First-principles data

Crystal & Symmetry & Theory & ΘD (elastic) [K] \\
\hline
TaWMo₂N₄ & Pmm2, No. 25 & DFT-PBEsol & 615.3 \\
BeInAlSe₄ & I4̄, No. 82 & DFT-PBEsol & 267.6 \\
Sc₂InYN₄ & R3̄m, No. 166 & DFT-PBEsol & 644.3 \\
Sr₂YScNi₄Zn₂ & C222, No. 21 & DFT-HSE06 & 247.7 \\
NaLi₂TaO₄ & C2/m, No. 12 & SevenNet-l3i5 (machine-learned potential) & 392.9 \\
Al₂Co & P4/mmm, No. 123 & PET-OMat-S (machine-learned potential) & 577.1 \\
LaYS₂ & P4/mmm, No. 123 & HISS & 349.3 \\
NaMgTeI & P3m1 & DFT-PBEsol & 160.9 \\
Rb2OsO2F4 & C2/m & DFT-PBEsol & 199.7 \\
LaVO₄ (lanthanum vanadate) & Pban, No. 50 & DFT-PBEsol & 446.9 \\
Sr₄SnS₅ & R3̄m, No. 166 & DFT-PBEsol & 320.4 \\
SrSbO₂Cl & Cmcm, No. 63 & GAM & 240.2 \\